- Ge, Ge vacancy, at the measured lattice, charge -4, atom: Ge with 4 Ge at 2.50 to 3.09 Å, 2.0 Å from the defect: r²SCAN net Bader charge on Ge in the ground state 0.07 e, Ge Bader charge variation ΔQ with respect to the perfect lattice 0.07 e